{"formula": "Ba₄AgAuO₆", "sg": "No. 63", "case": "gold self-interstitial (Auᵢ), Δμ at the growth limit of lowest defect ΔHf", "xc": "r²SCAN with HSE06 band edges", "remark": "further charges may be stable", "energy of formation for net charge +1 with the electron chemical potential at the VBM [eV]": 1.34}
{"formula": "dolomite CaMg(CO3)2", "sg": "R-3", "case": "Co on Mg's site, in the growth that favours it most", "xc": "r²SCAN with HSE06 band edges", "energy of formation for net charge 0 with the electron chemical potential at the VBM [eV]": 0.03}
{"formula": "CaTiSiO5", "sg": "C2/c", "case": "Fe on Ti's site, in the growth that favours it most", "xc": "r²SCAN with HSE06 band edges", "remark": "further charges may be stable", "energy of formation for net charge +1 with the electron chemical potential at the VBM [eV]": -0.91, "energy of formation for net charge 0 with the electron chemical potential at the VBM [eV]": 0.64}
{"formula": "BaTi₂O₅", "sg": "No. 62", "case": "oxygen self-interstitial (Oᵢ), Δμ at the growth limit of lowest defect ΔHf", "xc": "r²SCAN with HSE06 band edges", "energy of formation for net charge +2 with the electron chemical potential at the VBM [eV]": -0.06}
{"formula": "ordered Hf₀.₅Ti₀.₅O₂", "sg": "No. 88", "case": "hafnium-on-titanium antisite (Hf_Ti), Δμ at the growth limit of lowest defect ΔHf", "xc": "r²SCAN with HSE06 band edges", "energy of formation for net charge 0 with the electron chemical potential at the VBM [eV]": 0.18}
{"formula": "2H-MoS₂", "sg": "No. 194", "case": "potassium at an interstitial site (Kᵢ), Δμ at the growth limit of lowest defect ΔHf", "xc": "r²SCAN+rVV10 with HSE06 band edges", "energy of formation for net charge +1 with the electron chemical potential at the VBM [eV]": 1.75, "energy of formation for net charge 0 with the electron chemical potential at the VBM [eV]": 3.13}
{"formula": "CaBi6V4O20", "sg": "P-1", "case": "N on O's site, site 2i at 0.06 0.81 0.42, in the growth that favours it most", "xc": "r²SCAN with HSE06 band edges", "energy of formation for net charge +2 with the electron chemical potential at the VBM [eV]": -0.13}
{"formula": "Ca4Nb2O9", "sg": "P21/c", "case": "Ca on Nb's site, site 4e at 0.33 0.51 0.16, in the growth that favours it most", "xc": "r²SCAN with HSE06 band edges", "energy of formation for net charge +3 with the electron chemical potential at the VBM [eV]": -0.36, "energy of formation for net charge +2 with the electron chemical potential at the VBM [eV]": 1.05, "energy of formation for net charge 0 with the electron chemical potential at the VBM [eV]": 4.24, "energy of formation for net charge -1 with the electron chemical potential at the VBM [eV]": 5.63, "energy of formation for net charge -2 with the electron chemical potential at the VBM [eV]": 7.95, "energy of formation for net charge -3 with the electron chemical potential at the VBM [eV]": 9.96}
{"formula": "WOBr₄", "sg": "No. 79", "case": "niobium substitutional on tungsten (Nb_W), reservoirs: phases into which the host would decompose", "xc": "r²SCAN+rVV10 with HSE06 band edges", "remark": "further charges may be stable", "energy of formation for net charge 0 with the electron chemical potential at the VBM [eV]": 1.04}
{"formula": "Ba₂GaGeN", "sg": "No. 11", "case": "germanium-on-nitrogen antisite (Ge_N), Δμ at the growth limit of lowest defect ΔHf", "xc": "r²SCAN+rVV10 with HSE06 band edges", "energy of formation for net charge 0 with the electron chemical potential at the VBM [eV]": 1.89, "energy of formation for net charge -1 with the electron chemical potential at the VBM [eV]": 2.24}
{"formula": "9R-BaSiO₃", "case": "carbon substitutional on oxygen (C_O), 9e position (0.5, 0, 0), grown under conditions most conducive to this defect", "xc": "r²SCAN with HSE06 band edges", "remark": "further charges may be stable", "energy of formation for net charge +4 with the electron chemical potential at the VBM [eV]": -5.43, "energy of formation for net charge +3 with the electron chemical potential at the VBM [eV]": -3.26}
{"formula": "CuZn2AlS4", "sg": "I-42m, No. 121", "case": "Dy on the Cu site, in the growth limit that most favours this defect", "xc": "r²SCAN with HSE06 band edges", "remark": "further charges may be stable", "energy of formation for net charge +2 with the electron chemical potential at the VBM [eV]": -0.09, "energy of formation for net charge 0 with the electron chemical potential at the VBM [eV]": 4.33, "energy of formation for net charge -2 with the electron chemical potential at the VBM [eV]": 10.56}
{"formula": "Ba₆Te₃SeS₂", "sg": "No. 12", "case": "tellurium-on-sulfur antisite (Te_S), Δμ at the growth limit of lowest defect ΔHf", "xc": "r²SCAN+rVV10 with HSE06 band edges", "energy of formation for net charge 0 with the electron chemical potential at the VBM [eV]": 0.07}
{"formula": "MgHf₂O₅", "sg": "No. 63", "case": "aluminum substitutional on hafnium (Al_Hf), Δμ at the growth limit of lowest defect ΔHf", "xc": "r²SCAN with HSE06 band edges", "remark": "further charges may be stable", "energy of formation for net charge +1 with the electron chemical potential at the VBM [eV]": 0.86, "energy of formation for net charge 0 with the electron chemical potential at the VBM [eV]": 2.42, "energy of formation for net charge -1 with the electron chemical potential at the VBM [eV]": 3.81}
{"formula": "AgSO3F", "sg": "P21", "case": "Cd on Ag's site, site 2a at 0.21 0.53 0.22, in the growth that favours it most", "xc": "r²SCAN with HSE06 band edges", "energy of formation for net charge +1 with the electron chemical potential at the VBM [eV]": -0.86}
{"formula": "Au₂(Se₂O₅)(SeO₃)₂", "sg": "No. 15", "case": "chlorine substitutional on oxygen (Cl_O), 8f position, fractional coordinates 0.13, 0.05, 0.75, with the compound's decomposition products as reservoirs", "xc": "r²SCAN with HSE06 band edges", "remark": "further charges may be stable", "energy of formation for net charge +1 with the electron chemical potential at the VBM [eV]": -0.17}
{"formula": "Zn₂GaPN₄", "sg": "No. 82", "case": "manganese substitutional on zinc (Mn_Zn), 2a site at x = 0, y = 0, z = 0, in equilibrium with the competing phases the host would decompose into", "xc": "r²SCAN with HSE06 band edges", "energy of formation for net charge +3 with the electron chemical potential at the VBM [eV]": -1.06, "energy of formation for net charge +2 with the electron chemical potential at the VBM [eV]": -0.99, "energy of formation for net charge +1 with the electron chemical potential at the VBM [eV]": -0.54, "energy of formation for net charge 0 with the electron chemical potential at the VBM [eV]": 0.48}
{"formula": "BaWO4", "sg": "P21/c", "case": "Ta on W's site, site 4e at 0.01 0.16 0.42, in the growth that favours it most", "xc": "r²SCAN with HSE06 band edges", "remark": "further charges may be stable", "energy of formation for net charge 0 with the electron chemical potential at the VBM [eV]": 1.81, "energy of formation for net charge -1 with the electron chemical potential at the VBM [eV]": 3.04}
{"formula": "monoclinic AlNbO₄", "case": "chlorine substitutional on oxygen (Cl_O), Wyckoff position 4i (0.14, 0, 0.03), at the chemical potential limit that most favours the defect", "xc": "r²SCAN with HSE06 band edges", "energy of formation for net charge +1 with the electron chemical potential at the VBM [eV]": -2.01}
{"formula": "MgTi₂O₂(PO₄)₂", "sg": "No. 14", "case": "niobium substitutional on titanium (Nb_Ti), Δμ at the growth limit of lowest defect ΔHf", "xc": "r²SCAN with HSE06 band edges", "remark": "further charges may be stable", "energy of formation for net charge +1 with the electron chemical potential at the VBM [eV]": -3.51, "energy of formation for net charge 0 with the electron chemical potential at the VBM [eV]": 0.67}
{"formula": "diamond cubic Si", "sg": "No. 227", "case": "substitutional yttrium dopant (Y_Si), Δμ at the growth limit of lowest defect ΔHf", "xc": "r²SCAN with HSE06 band edges", "energy of formation for net charge +1 with the electron chemical potential at the VBM [eV]": 3.86}
{"formula": "ZnInGaO₄", "sg": "No. 160", "case": "lead substitutional on zinc (Pb_Zn), Δμ at the growth limit of lowest defect ΔHf", "xc": "r²SCAN with HSE06 band edges", "remark": "further charges may be stable", "energy of formation for net charge +1 with the electron chemical potential at the VBM [eV]": -0.60}
{"formula": "monoclinic Li₃BN₂", "case": "boron self-interstitial (Bᵢ), Δμ at the growth limit of lowest defect ΔHf", "xc": "r²SCAN with HSE06 band edges", "remark": "further charges may be stable", "energy of formation for net charge +3 with the electron chemical potential at the VBM [eV]": -3.32, "energy of formation for net charge +2 with the electron chemical potential at the VBM [eV]": -0.81, "energy of formation for net charge +1 with the electron chemical potential at the VBM [eV]": 1.09, "energy of formation for net charge 0 with the electron chemical potential at the VBM [eV]": 3.99, "energy of formation for net charge -1 with the electron chemical potential at the VBM [eV]": 6.95, "energy of formation for net charge -2 with the electron chemical potential at the VBM [eV]": 10.86}
{"formula": "InGaS₃", "sg": "No. 36", "case": "sulfur-on-indium antisite (S_In), Δμ at the growth limit of lowest defect ΔHf", "xc": "r²SCAN+rVV10 with HSE06 band edges", "energy of formation for net charge +1 with the electron chemical potential at the VBM [eV]": 0.80}